compound & symmetry & case & method & remark & result \\
\hline
hydroxylated anatase TiO2(001), with 4.7 terminal OH per nm² & - & reaction (O)2Ti(NMe2)2* + H2O → (O)2Ti(NMe2)(OH)* + HNMe2 (co-reactant's ligand exchange; following O-H* + Ti(NMe2)4 → O-Ti(NMe2)3* + HNMe2 and then O-H* + O-Ti(NMe2)3* → (O)2Ti(NMe2)2* + HNMe2; the grafted Ti is bonded to two O of the surface), 1.28 nm² cell & r2SCAN+rVV10 & this method missed its lab check on barriers; the starting fragment isn't quite the equation's & E$_{TS}$ relative to separated reactants -0.24 eV; backward barrier from the adsorbed products 1.00 eV; overall energy barrier including desorption (largest rise from any state to a later one) 0.98 eV \\
Ga$_{2}$O$_{3}$ (amorphous) & - & Ga atom (neighbours O at 1.81, 1.85, 1.86 and 1.86 Å; nearest metal Ga at 2.76 Å; 4.61 Å from the defect) at an O vacancy holding one H (charge 0; as H on metal; the missing O was bonded to 3 Ga; nearest metals Ga at 1.7 Å, Ga at 2.5 Å, Ga at 2.7 Å, Ga at 3.2 Å and Ga at 3.7 Å) & LAK on r2SCAN geometries & not checked against measurements; a learned potential made the glass; the isotropic part lacks core polarization; this form is never the stable one in HSE06 & ⁶⁹Ga isotropic hyperfine coupling constant 36.1 MHz; gallium-69 principal hyperfine value of least magnitude 33.9 MHz; intermediate-magnitude principal component of the gallium-69 hyperfine interaction 34.1 MHz; largest-magnitude ⁶⁹Ga A-tensor principal component 40.4 MHz \\
CdTe (cadmium telluride) & - & V$_{Cd}$–Cl$_{Te}$ complex, ground-state configuration in each charge state & r2SCAN & not checked against measurements & lowest principal value of the force dipole tensor at defect charge q = +1, Fermi level at the top of the valence band (positive when it dilates the crystal) -5.7 eV; median eigenvalue of P$_{ij}$ for q = +1 and E$_{F}$ = E$_{v}$ (positive = lattice expansion) -0.9 eV; largest principal value of the elastic dipole tensor in charge state +1 with the Fermi level at the VBM (positive for lattice expansion) 0.4 eV \\
wurtzite AlN with Ca on 25% of the cation sites and Sn on 25% of the cation sites & - & stress-free, one quasi-random Al24Ca12Sn12N48 cell, single domain & PBEsol & not checked against measurements; the gap is narrow, which makes responses unsure & elastic constant C$_{11}$ 221 GPa; elastic constant C$_{12}$ 106 GPa; elastic constant C$_{13}$ 96 GPa; elastic constant C$_{33}$ 204 GPa; elastic constant C$_{44}$ 63 GPa \\
O_i point defect near the interface of a-Al$_{2}$O$_{3}$ on a-InGa$_{3}$Zn$_{2}$O$_{8}$ & - & a-Al$_{2}$O$_{3}$ side, 5.4 Å from interface 1, nearest neighbors 1 Al and 1 O (q = 0), 3 Al (q = -2) & HISS & one site in one model; the same calculation in HSE06 missed its lab check & 0/-2 trap level above the valence band edge of amorphous InGa$_{3}$Zn$_{2}$O$_{8}$ 2.49 eV \\
ALD surface step MoO$_{2}$Cl$_{2}$* + Al* → MoO$_{2}$Cl* + AlCl* on Mo(321) with 5.4 nm⁻² of preadsorbed Al & - & supercell area of 1.11 nm² & r2SCAN+rVV10//rev-vdW-DF2 & the same calculation in rev-vdW-DF2 missed its lab check on clean surfaces' barriers & ΔE$_{TS}$ relative to the clean surface (gas-phase reference for both) 1.74 eV \\
isolated Ni adatom on the bare GaAs(110) surface & - & - & rev-vdW-DF2 & the same calculation in r2SCAN+rVV10 missed its lab check on barriers; the adatom is metastable, as it's lower once it enters or rearranges the surface; it may sink or react before it hops & surface migration energy by the hopping mechanism, easiest direction 0.577 eV \\
bare W(110) & - & reaction TiCl2* → TiCl* + Cl* (further dissociation; following TiCl4 → TiCl3* + Cl* and then TiCl3* → TiCl2* + Cl*; the grafted Ti is bonded to four W of the surface), 1.13 nm² cell & transition-state theory on r2SCAN+rVV10 & not checked against measurements & log10 of the rate constant in s⁻¹ at 100 °C 3.2; log10 of the rate constant in s⁻¹ at 200 °C 5.2; log10 of the rate constant in s⁻¹ at 300 °C 6.5; log10 of the rate constant in s⁻¹ at 400 °C 7.4 \\
aqueous cleavage of the Sn-O bond of Sn(OH)$_{3}$-OIn(OH)$_{2}$(H$_{2}$O) (a cluster model of an oxide of In, Ga, Zn or Sn, such as IGZO or ITO) by H$_{3}$PO$_{4}$ & - & 3 further explicit waters, etchant at 1 mol/L, a second alternative to the lowest path found, a path on which the metal first binds the new group & ωB97M-V/C-PCM//B3LYP-D4 & this method missed its lab check; rough, as a constrained structure stands in for a saddle; the metal has fewer neighbors than in many solids, so may react far more easily than its film; the metal may hold too few waters; ωB97M-V's barriers on metals are below measured ones; forms with a further bridge, which can be much lower, were left out & Gibbs energy of activation at 25 °C taken as the largest increase from the reactants or any preceding minimum 81.8 kJ mol⁻¹ \\
amorphous Ga-Zn oxide (Ga:Zn = 1:5) & - & O atom (bonded to 1 Ga and 3 Zn; 3.59 Å from the defect) at interstitial H (charge -1; as a hydroxyl; nearest metals Zn at 2.4 Å, Ga at 2.4 Å, Zn at 2.5 Å, Zn at 2.7 Å and Zn at 2.7 Å) & r2SCAN & not checked against measurements; a learned potential made the glass; metals trap two of the electrons, and in HSE06 such forms are almost never as stable as charge +1; includes a lasting rearrangement of the glass; without the cell's charged background, about 0.2 eV higher per unit of positive charge; with the core hole its sign may differ & O 1s XPS binding energy shift (initial-state approximation) referenced to the mean of all O sites in the defect-free film 0.36 eV; initial-state ΔBE(O 1s) vs. the same atom without the defect 0.17 eV \\
clean TiN(100) surface & - & S atom (bonded to C, and to Ti of the surface) of intact adsorbed COS, coverage 0.86 × 10¹⁴ cm⁻² & r2SCAN ΔSCF on r2SCAN+rVV10 geometries & not checked against measurements & BE(S 2p3/2) + Φ(adsorbate-free surface) − BE(S 2p3/2, S bonded to C in COS gas) -6.12 eV; S 2p3/2 BE shift, initial-state part (adsorbate-free surface WF added, reference: S bonded to C in gas-phase COS) -2.45 eV; electronic relaxation part of the work-function-corrected sulfur 2p3/2 XPS shift vs. S attached to C in COS vapour (Φ of the adsorbate-free surface added) -3.67 eV \\
short-circuited Ru(0001)/wurtzite AlN(0001)/Ru(0001) capacitor & - & 8 cation planes thick, hcp Ru strained to fit the film, abrupt single-domain model, with 1/3 H added for each outermost cation at its top interface, polarized toward the top interface, planes counted from the interface that the polarization points away from & r2SCAN+rVV10 & not checked against measurements & average atoms-in-molecules (AIM) charge per cation in cation layer 7 2.40 e; average atoms-in-molecules (AIM) charge per cation in cation layer 8 2.29 e \\
Si-substituted AlP (F-43m, 3.12% Si occupancy on the P site, 7.6×10²⁰ cm⁻³) & - & neutral dopants in a periodic supercell, lattice constants fixed at the undoped r2SCAN values, -43m site symmetry, without SOC & TASK on r2SCAN geometries & not checked against measurements; another form is close in energy, and other methods may prefer it; its carriers are neither clearly free nor bound & net magnetic moment per dopant 0.99 μB; magnetisation projected onto the Si atom 0.15 μB; local magnetic moment on the neighbors of Si 0.07 μB \\
m-ZrO$_{2}$ & - & Y$_{Zr}$–Sc$_{Zr}$ complex, charge -1, spin 1/2, about C1 symmetry, nucleus: Zr with 7 O at 2.06 to 2.19 Å, 2.18 Å from the atom with the most spin & r2SCAN on HSE06 geometries & this charge is never the stable one & quadrupole interaction constant eQV_zz/h for zirconium-91 -24.3 MHz; site spin magnetisation (Voronoi-cell integration) -0.016 electrons \\
Ir & Fm$\bar{3}$m & freestanding 3.11 nm thick membrane with (111) surface orientation, made, 14 atomic planes, ordered array of 7.8 N adatoms per nm² on the upper surface, at 300 K, current flow in the [1$\bar{2}$1] direction & r2SCAN & not checked against measurements; the adsorbed layer is unstable against desorbing as molecules & conductance per unit width in the ballistic limit 60.2 G₀/nm; area-specific ballistic conductance G$_{bal}$/A 1.50 ×10¹⁵ S/m²; ballistic conductance per area normalized to the bulk value 0.753; conductivity ratio σ/σ$_{bulk}$ assuming equal, constant relaxation times 0.584; ballistic conductance relative to the clean film along the same crystal direction 0.884 \\
gas-phase reaction RuH$_{2}$(O)F$_{2}$ + H$_{2}$ → RuH$_{3}$(O)F + HF & - & - & PW6B95-D3(BJ)//ωB97X-D3(BJ) & the same calculation in ωB97M-V missed its lab check on transition metals' reaction enthalpies; a species has a lower, rearranged form & ΔH of reaction at 298 K -38.9 kJ mol⁻¹ \\
uncovered (0001) face of ruthenium & - & band of the skeletal bend at N bonded to two C and two Ru (mixed with the antisymmetric Ru-N stretch of N bonded to two C and two Ru; the 2nd highest in wavenumber of 3 such; one mode per cell) at the reacting site before the step NMe2* → NMe* + CH3* (earlier: NMe2 is adsorbed alone), 1.0 nm² surface cell & PBEsol & such values missed their lab check in r2SCAN+rVV10 & vibrational frequency in the harmonic approximation 403 cm^-1 \\
P21/c HfO$_{2}$ co-doped with 12.5% La on the cation sublattice and 6.25% F on the anion sublattice & - & σ = 0, single SQS configuration, Hf$_{28}$La$_{4}$O$_{60}$F$_{4}$ & r2SCAN & not checked against measurements & mean optical dielectric constant 4.39 \\
amorphous mixed oxide of indium, gallium and zinc in the atomic proportions 5:1:6 & - & Zn atom (bonded to 4 O; to 5 O without the defect; 2.85 Å from the defect) at an O vacancy with one H 3.3 Å away (charge -1; as H on metal; the missing O was bonded to 2 In and 2 Zn; the metals nearest to the vacant site are In at 1.6 Å, Zn at 1.8 Å, Zn at 2.0 Å, Zn at 2.3 Å and Zn at 3.6 Å) & LAK on r2SCAN geometries & such values missed their lab check; a learned potential made the glass; it may ionize in a larger cell; metals trap two of the electrons, and in HSE06 such forms are almost never as stable as charge +1; the sign means little, as η is near 1 & ⁶⁷Zn quadrupole coupling C_Q (eQV_zz/h) -14.1 MHz \\
ordered Ga$_{0.75}$Al$_{0.25}$P & P$\bar{4}$3m & Se$_{P}$, ordered alloy & HSE06 & a less sure level; may be too deep; this method missed its lab check & (0/+) charge transition level above the VBM 2.15 eV; (0/+) charge transition level below the CBM 0.14 eV \\
Hdmap adsorbed on Al-terminated NiAl(100) & - & Hdmap: 1-dimethylamino-2-propanol & r2SCAN+rVV10//rev-vdW-DF2 & the same calculation in rev-vdW-DF2 missed its lab check & E$_{ad}$ (negative = bound) -1.80 eV; ΔE$_{f}$ [CH$_{4}$(g)/H$_{2}$O(g)/NH$_{3}$(g)/H$_{2}$(g) reference] 3.28 eV \\
reconstructed OH-terminated amorphous SiO$_{2}$ after addition of HF at 0.7 per nm² & - & recoil ejection of SiF(OH) from the surface, surface-normal impulse toward the vacuum on all of SiF(OH), linked to the slab by 2 Si–O bonds, its Si located 2.58 Å below the uppermost atom, 1.45 nm² cell at 0 K & r2SCAN & not checked against measurements; a learned potential made the glass & energy to remove a neutral SiF(OH) fragment to infinity without any relaxation 10.99 eV \\
AlClF$_{2}$ adsorbed on the Al/Ru termination of RuAl(110) & - & - & r2SCAN+rVV10//rev-vdW-DF2 & the same calculation in rev-vdW-DF2 missed its lab check on binding energies; some starts fell apart, so it may be short-lived; the slab's lower magnetic state isn't used & ΔG$_{ads}$ (harmonic approximation, 200 °C, 10 Pa) -0.98 eV; ΔG$_{ads}$ (harmonic approximation, 300 °C, 10 Pa) -0.73 eV; ΔG$_{ads}$ (harmonic approximation, 400 °C, 10 Pa) -0.47 eV \\
bare Re(0001) & - & ordered monolayer of the carboxylic acid C9H18O2 (R-COOH → RCOO* + ½ H2, R = octyl), 3.81 molecules per nm², 1 per cell & rev-vdW-DF2 & this kind of calculation missed its lab check; such tilts were far too large & chain tilt with respect to the substrate normal 51 degrees \\
initially bare rutile GeO2(110), after replacing 5.6 O per nm² by 2 Br each & - & removal of one surface atom as GeBr4(g), 1.07 nm² cell & RPBE//r2SCAN+rVV10 & not checked against measurements; a rebuilt layer, which a real surface needn't reach; an upper bound; sensitive to the slab's thickness & ΔE$_{rem}$ (minimum over sites found, any ligands supplied by the surface) -0.93 eV \\
bare θ-TaN(0001), ending in Ta & - & ordered monolayer of the phosphonic acid C6H7O3P (R-PO(OH)2 → RPO3H* + ½ H2, R = phenyl), 3.36 molecules per nm², 1 per cell & rev-vdW-DF2 & this kind of calculation missed its lab check; such changes were mostly too negative; a packing that reacted further is lower, so the layer may not last & work function change upon coating -3.15 eV \\
vacancy on the Ga site near the interface of Si$_{3}$N$_{4}$ on both polar surfaces of Al$_{0.25}$Ga$_{0.75}$N & - & 3.9 Å inside Al$_{0.25}$Ga$_{0.75}$N from its N-polar (000$\bar{1}$) interface with Si$_{3}$N$_{4}$ (interface 2), bonded to 4 N & r2SCAN & one site in one model; a nearby site is lower; a lower state of another sort isn't counted; the same calculation in HSE06 missed its lab check & effective correlation energy U_eff at charge state 0 0.61 eV \\
W substituting for Si at the (101) twin boundary in MnP-type NiSi & - & 1.98 solute atoms per nm² & r2SCAN & a lower structure may exist & nearest-neighbor W-Ni distance (shortest) 2.41 Å; nearest-neighbor W-Si distance (shortest) 2.83 Å; Bader charge q$_{B}$ of the W impurity 0.88 e; increase in normal expansion over the pure, solute-free grain boundary 0.03 Å \\
Zn substituting for W in amorphous WSi$_{2}$ & - & avg. over sites & RPBE on r2SCAN geometries & not checked against measurements; a learned potential made the glass; some hops differ from the host atom's; only 2 sites gave a value; sites were chosen for an easy hop of the host's atom & solute–vacancy binding energy for an adjacent W vacancy (positive = attraction) 0.16 eV; relative activation energy for vacancy hopping vs W (barrier difference less binding) -1.48 eV \\
tin-doped Hf$_{0.5}$Zr$_{0.5}$O$_{2}$ in the polar Pca2_1 phase, Sn on 6.25% of cation sites & - & (001)-oriented film at -2% epitaxial strain, biaxial, one Hf$_{15}$Zr$_{15}$Sn$_{2}$O$_{64}$ special quasirandom structure, uniform switching through the t-phase & r2SCAN+rVV10 & this method missed its lab check; real films switch at far lower fields & intrinsic E$_{c}$ from the steepest slope of the path (forward) 15.1 MV/cm; theoretical intrinsic coercivity from the steepest slope of the polarization-reversal path, backward 16.7 MV/cm \\
shorted capacitor of wurtzite Al0.67Sc0.33N (0001) on Mo(110) and under Ru(0001) & - & 8 cation planes thick, ordered alloy with zigzag chains of the rarer cation, bcc Mo and hcp Ru strained to fit the film, abrupt single-domain model, polarized away from the top interface, at the interface that the polarization points toward & r2SCAN+rVV10 & not checked against measurements & interfacial separation (outermost film cations to first electrode plane) 2.59 Å; buckling of the first electrode layer 0.46 Å; Bader charge per unit area of the electrode half nearer the interface -3.21 e/nm²; average Bader charge per N atom in the film's outermost N layer -2.21 e; maximum protrusion of film nitrogen beyond the film's outermost cations -0.28 Å \\
Si(100)-(2×1), with one H on each dimer atom, after adding 5.1 HF per nm² & - & one impact of a neutral 25 eV Ar atom, θ = 0°, aim point 0.1 Å from the topmost Si atom, impact parameters 1.17 Å to H at 1.0 Å above the top and 1.29 Å to H at 0.5 Å above the top, T = 0 K, depth positive below the host's topmost atom and negative above & r2SCAN molecular dynamics & one trajectory, not a mean & projectile KE after 60.7 fs 0.39 eV; projectile KE after 100.8 fs 0.38 eV; projectile KE after 181.4 fs 0.17 eV; projectile KE after 262.3 fs 0.19 eV; projectile KE after 302.6 fs 0.27 eV; projectile KE after 384 fs 0.36 eV \\